[r2SCAN molecular dynamics] Si(111) bearing one H on each top Si atom, 7.8 per nm² of these then exchanged for Cl, one impact of a neutral 50 eV Ar atom, impinging normally, impact parameters 1.72 Å (Cl, 2.1 Å above the top) and 1.72 Å (Si, at the top), slab 0 K, depth below the host's uppermost atom, negative if above (remark: the slab is thin for this impact; one trajectory, not a mean): depth coordinate of the projectile at time 27.2 fs = -1.46 Å, depth coordinate of the projectile at time 31.9 fs = -0.83 Å, depth coordinate of the projectile at time 61.5 fs = 2.70 Å, depth coordinate of the projectile at time 161.5 fs = 5.17 Å, depth coordinate of the projectile at time 368.5 fs = 3.01 Å, depth coordinate of the projectile at time 614.5 fs = 3.82 Å